HSE06 predicts that rhombohedral RbSbTe2 (space group R3m, no. 160) (remark: doubtful: it includes the strain energy of another functional's geometry) has a formation energy from the elements of -0.55 eV/atom.
PBEsol gives Zr3Ti3GaSb2 (space group P-62m) a formation energy from the elements of -0.69 eV/atom.
HSE06 gives KMg4Bi3 (space group R-3m) (remark: doubtful: it includes the strain energy of another functional's geometry) a formation energy from the elements of -0.43 eV/atom.
HSE06 gives a freestanding sheet of monoclinic V2MnBr6 (space group C2/m, no. 12) (1L) (remark: not the ground state; doubtful: it includes the strain energy of another functional's geometry) a formation energy from the elements of -1.53 eV/atom.
PBEsol predicts that monoclinic ordered RuAl1.5Ga0.5 (space group C2, no. 5) has a formation energy from the elements of -0.62 eV/atom.
optPBE-vdW predicts that tetragonal MgCdTaPd9 (space group I4/mmm, no. 139) (remark: doubtful: it includes the strain energy of another functional's geometry) has a formation energy from the elements of -0.43 eV/atom.
PBEsol predicts that monoclinic MgZn2O3 (space group Cc, no. 9) has a formation energy from the elements of -1.86 eV/atom.
PET-OMat-S (machine-learned potential) predicts that monoclinic Mn2HfZr2S8 (space group C2/m, no. 12) has a formation energy from the elements of -1.23 eV/atom.
r2SCAN+rVV10 gives tetragonal HfZr2Ga2 (space group P4/mbm, no. 127) a formation energy from the elements of -0.61 eV/atom.
SevenNet-l3i5 (machine-learned potential) predicts that V4Cr5 (space group C2/m) has a formation energy from the elements of -0.13 eV/atom.
rVV10 predicts that SnGeSb4Te8 (space group Pm) has a formation energy from the elements of -0.14 eV/atom.
r2SCAN+SOC gives Hf2Pt3Pd (space group P4mm) (remark: doubtful: it includes the strain energy of another functional's geometry) a formation energy from the elements of -1.03 eV/atom.
PBEsol gives monoclinic LiAuHg4In2S8 (space group Pm, no. 6) a formation energy from the elements of -0.41 eV/atom.
mBEEF gives Ni3AgCu2Al8 (space group Pm) (remark: doubtful: it includes the strain energy of another functional's geometry) a formation energy from the elements of -0.26 eV/atom.
HSE06 gives a sheet of TlBr (space group Cmcm) (1 layer) (remark: doubtful: it includes the strain energy of another functional's geometry) a formation energy from the elements of -0.94 eV/atom.
LDA predicts that a freestanding sheet of trigonal TiHf2S6 (space group P-31m, no. 162) (1L) (remark: doubtful: it includes the strain energy of another functional's geometry) has a formation energy from the elements of -1.55 eV/atom.
rVV10 predicts that a freestanding sheet of rhombohedral TiSe2 (space group R-3m, no. 166) (1L) has a formation energy from the elements of -0.98 eV/atom.
optB88-vdW gives a freestanding sheet of monoclinic Bi3SbGa2Te9 (space group Cm, no. 8) (1L) (remark: doubtful: it includes the strain energy of another functional's geometry) a formation energy from the elements of -0.10 eV/atom.
PBEsol gives monoclinic Ti2TaNbCo4Al4 (space group Cm, no. 8) a formation energy from the elements of -0.34 eV/atom.
PET-OMAD-S (machine-learned potential) gives triclinic Sn2HgBi2 (space group P-1, no. 2) (remark: doubtful: it relaxed to a cell whose proportions differ from the given one's by over 8%) a formation energy from the elements of 0.01 eV/atom.
SCAN gives trigonal In3Al3NP5 (space group P3m1, no. 156) a formation energy from the elements of -0.42 eV/atom.
HSE06 predicts that tetragonal La4Y4Sc (space group I4/mmm, no. 139) (remark: doubtful: it includes the strain energy of another functional's geometry) has a formation energy from the elements of 0.06 eV/atom.
PBEsol gives monoclinic Sr2Mg2Zn3AuGa4 (space group Cm, no. 8) a formation energy from the elements of -0.38 eV/atom.
PBEsol predicts that triclinic Hg2Zn5Cd3S2Te8 (space group P1, no. 1) has a formation energy from the elements of -0.38 eV/atom.
WC predicts that monoclinic Hf2PtGa2 (space group C2/m, no. 12) (remark: doubtful: it includes the strain energy of another functional's geometry) has a formation energy from the elements of -0.72 eV/atom.
PBEsol predicts that monoclinic HgZn2CdS4 (space group Pm, no. 6) has a formation energy from the elements of -0.57 eV/atom.
r2SCAN predicts that monoclinic YNiZn3 (space group P21/m, no. 11) has a formation energy from the elements of -0.32 eV/atom.
PBEsol gives trirutile-type NiSb2O6 a formation energy from the elements of -1.29 eV/atom.
PBEsol predicts that orthorhombic Ca2Pb4Te2Se3S (space group Pmmm, no. 47) has a formation energy from the elements of -0.92 eV/atom.
PET-MAD-S 1.6 (machine-learned potential) gives AgPd5Al9 (space group R3) a formation energy from the elements of -0.67 eV/atom.
SG4 gives hexagonal Au2Sn3 (space group P63/mmc, no. 194) a formation energy from the elements of -0.21 eV/atom.
PET-OMat-S (machine-learned potential) predicts that hexagonal ScZrNi4Al2 (space group P-6m2, no. 187) has a formation energy from the elements of -0.62 eV/atom.